Computed values

* 4-layer stack of H-MoTe2 in AbA BcB CaC BcB stacking, stacking written from the bottom layer up, anion sites capitalized: optB86b-vdW (remark: not checked against measurements) cell parameter a (kept at the isolated-layer value) 3.518 angstrom, binding energy per pair of adjacent layers 24.89 meV/Å^2, potential step (top vacuum minus bottom vacuum) -57.2 mV, OOP 2D polarization (positive when pointing up) -0.506 pC/m
* 5-layer stack of WS2 in AbA BaB CbC BaB AbA stacking, stacking written from the bottom layer up, anion sites capitalized: DFT-LDA (remark: not checked against measurements) cell parameter a (kept at the isolated-layer value) 3.131 angstrom, potential step (top vacuum minus bottom vacuum) 0.0 mV, OOP 2D polarization (positive when pointing up) 0.000 pC/m